Calculated properties

crystal  space group  case  theory  remark  result
bare Mo(110) versus bare amorphous HfO2  -  initial uptake of MoO2Cl2 after the inhibitor (dimethylamino)trimethylsilane (100 Pa; a layer with a one-molecule gap in each cell wherever it stays, which leaves bare HfO2 with none), precursor at 10 Pa  transition-state theory on optB88-vdW//r²SCAN+rVV10 (no better than guessing on published processes)  r2SCAN+rVV10 missed its lab check on sticking probabilities; first steps on ideal surfaces, not a film's selectivity; one patch of a glass that a learned potential made; the limits are for a further step that takes 1 s or no time; this approach missed its lab check on selectivity; uptake on Mo(110) may be too high; uptake on bare HfO2 may be too high  lower limit of log10 of the uptake rate on Mo(110) over that on bare HfO2 (550 °C) 0.0; upper limit of log10 of the uptake rate on Mo(110) over that on bare HfO2 (550 °C) 2.2
tungstenite (tungsten(IV) sulfide)  P63/mmc  H interstitial  DD-RSH-CAM  not checked against measurements  highest stable charge q 1 e; lower end of the stable charge-state range -1 e
electron-impact ion-pair formation from gas-phase GeF(OH)3 giving Ge(OH)3⁺ and F⁻  -  -  ωB97M-V//ωB97X-D3(BJ)  not checked against measurements  reaction threshold energy from thermochemistry at 0 K 9.79 eV
amorphous InGaZnO4 cooled from the melt at 270 K/ps  -  Ga atom (neighbours O at 1.84, 1.87 and 1.87 Å; nearest metal Zn at 3.16 Å; 1.81 Å from the defect) with the most spin in its sphere at an O vacancy (charge +1; the missing O was bonded to 1 In, 1 Ga and 2 Zn; nearest metals Ga at 1.8 Å, In at 2.1 Å, Zn at 2.3 Å, Zn at 2.5 Å and In at 3.6 Å)  HSE06 on r²SCAN geometries  not checked against measurements; a learned potential made the glass; this method's Ga and In couplings were 30 to 70% too small in two measured radicals; the isotropic part lacks core polarization; this form is never the stable one in HSE06  isotropic component of the ⁶⁹Ga hyperfine coupling tensor 1393 MHz; principal value of A(⁶⁹Ga) with the smallest magnitude 1336 MHz; principal ⁶⁹Ga HFCC (middle in magnitude) 1341 MHz; principal value of A(⁶⁹Ga) with the largest magnitude 1502 MHz
Si(100) 2×1 with both atoms of every dimer bearing one Cl  -  etch step (*Si)2(*SiCl)Si• + CH3Cl(g) → (*Si)2(*SiCl)SiCl + CH3(g) (the dangling bond taking Cl from CH3Cl), 1.18 nm² cell  HSE06-D3(BJ)//r²SCAN+rVV10  this method missed its lab check on barriers; semilocal DFT tends to lower or remove radicals' barriers  barrier height measured from the adsorbed state 0.39 eV; TS energy relative to separated reactants 0.08 eV; reverse activation barrier relative to the adsorbed products 0.63 eV; max_(i<j) (E_j − E_i) along the reaction path, including desorption 0.39 eV
the gas-phase reaction Al(C2H5)3 → Al(C2H5) + CH3CH2CH2CH3  -  -  RPBE//PBE0-D3(BJ)  not checked against measurements  molar reaction enthalpy at 298 K 101.0 kJ/mol
Be-doped rock-salt MgO (4 Be replacing Mg in 16 formula units)  -  one quasi-random cell, (111) film at -1% biaxial strain, space group P1, pseudocubic axes a ≤ b ≤ c  DFT (LDA)  not checked against measurements; for one orientation of the dopants; includes local shifts around the defects  average Mg polar off-centering along a 0.043 angstrom; mean Mg polar displacement ⟨u_b⟩ 0.040 angstrom; average polar displacement of Mg along c 0.066 angstrom; ionic polarization calculated from formal charges 47.8 μC/cm2
surface reaction OC(O)CC(O)CF2O_ads → OC(O)CC(O)CFO_ads + F_ads on single-crystal Cu(111)  -  -  harmonic transition-state theory on optB88-vdW//rev-vdW-DF2  the same calculation in rev-vdW-DF2 missed its lab check on barriers  log10 of the forward rate coefficient in s⁻¹ at 200 °C 11.7; log10 of the forward rate coefficient in s⁻¹ at 300 °C 11.9; log10 of the forward rate coefficient in s⁻¹ at 400 °C 12.0; log10 of the reverse rate coefficient in s⁻¹ per surface site at 300 °C, for unit coverages of the reacting species 4.7
hafnium(IV) oxide (HfO2)  Pca21  complex of the H interstitial and Al substituting for Hf, charge -2, C1 symmetry, local vibrational mode: the 3rd highest of 3  HSE06 at r²SCAN's lattice  -  harmonic wavenumber for a supercell of 96 lattice sites with single-k-point sampling 1135 cm⁻¹
Cu at the Σ13 (31-40) symmetric tilt grain boundary about [0001] in hcp Ru  -  one solute atom per 0.83 nm²  DFT (r2SCAN)  not checked against measurements; the host has moments that may be an artifact  solute segregation energy at the fracture surface, lowest-energy site of both surfaces, relative to a substitutional site in bulk Ru (negative means attraction to the surface) -1.53 eV
interstitial F in amorphous In-Ga-Zn oxide (In:Ga:Zn = 4:2:3)  -  Fermi level at the conduction band minimum, against ½F2  HISS  a learned potential made the glass; not checked against measurements  standard deviation of the formation energy over sites, charge state -1 0.52 eV
a-InGaZnO (In:Ga:Zn = 5:1:6)  -  O atom (neighbours Zn at 2.03 Å (which has 4 O), In at 2.14 Å (3 O), In at 2.17 Å (5 O), In at 2.21 Å (6 O); 3.26 Å from the defect) at an O vacancy holding one H (charge 0; as H on metal; the missing O was bonded to 2 In and 2 Zn; nearest metals In at 2.0 Å, Zn at 2.0 Å, In at 2.2 Å, Zn at 2.7 Å and Ga at 3.6 Å)  DFT (r2SCAN)  not checked against measurements; a learned potential made the glass; this form is never the stable one in HSE06  Fermi contact coupling A_iso of ¹⁷O -43.6 MHz; principal ¹⁷O hyperfine coupling constant of smallest magnitude -34.8 MHz; ¹⁷O hyperfine principal value (intermediate in magnitude) -34.9 MHz; principal ¹⁷O hyperfine coupling constant of largest magnitude -61.1 MHz
α-quartz SiO2  P3221  N on O's site next to N on O's site, charge -1, spin 1/2, about C1 symmetry, nucleus: N with 2 Si at 1.67 Å, part of the defect and with the most spin  hybrid DFT (HSE06)  HSE06, which gave the structure, may spread the hole too far  p-projected spin magnetization within the atom's PAW sphere 0.388 electrons
the reaction cyclo[CH(SiI)CHCHCHCH]* → (Cp)* + SiI* on Si-terminated C54-TiSi2(111)  -  -  harmonic transition-state theory on r²SCAN+rVV10//rev-vdW-DF2  the same calculation in rev-vdW-DF2 missed its lab check on barriers  log10 of the forward rate coefficient in s⁻¹ at 200 °C 5.3; log10 of the forward rate coefficient in s⁻¹ at 300 °C 6.6; log10 of the forward rate coefficient in s⁻¹ at 400 °C 7.5
Ge wet-etch step modeled by Ge-Ge cleavage of the Ge(GeH3)(OH)2-GeH3 cluster with F⁻(aq)  -  3 further explicit waters, etchant at 1 mol/L, direct path with no adduct  PBE0-D3(BJ)/SMD//B3LYP-D4  this method missed its lab check  ΔG(separated reactants → reactant complex) at 25 °C 24.9 kJ/mol; G_rel of the first TS (Ge-F forming, Ge-Ge breaking) at 25 °C, referenced to the free reactants 110.3 kJ/mol; G_rel of the intermediate after bond scission and attachment of a new group to the center (25 °C, reference: separated reactants) 98.5 kJ/mol; ΔG of TS2 vs. separated reactants (H transfer, 25 °C) 114.9 kJ/mol; product-complex free energy at 25 °C, referenced to the free reactants 49.4 kJ/mol
Ni3 adsorbed on single-layer 1T-SnS2  -  lowest form found, including any reaction with the surface  DFT (PBEsol)  the same calculation in r2SCAN+rVV10 missed its lab check; an atom lies within the surface; it reacts with the surface, and a lower structure may well be missing  E_b = [n E_adatom/slab − E_cluster/slab − (n − 1) E_slab]/n 0.00 eV; energy per atom relative to the bulk metal 0.22 eV; per-atom atomization energy of the supported cluster, to free atoms and the bare surface 5.24 eV